dielectric-dependent r2SCAN hybrid on r2SCAN geometries predicts that Fe substituting for Si at the 30° Si-core basal Shockley partial in SiC (P6<sub>3</sub>mc, hexagonal) (4H polytype, Burgers vector 1/3⟨1-100⟩, line along ⟨11-20⟩, glide plane (0001), core structure: glide set, with its core atoms paired along the line, one defect per 12.3 Å of line) (remark: the same calculation in r2SCAN missed its lab check in Si) has a segregation energy from the bulk (charge state -1) to the dislocation core (charge state 0), Fermi level at mid-gap, sign chosen so that positive means attraction of 0.98 eV.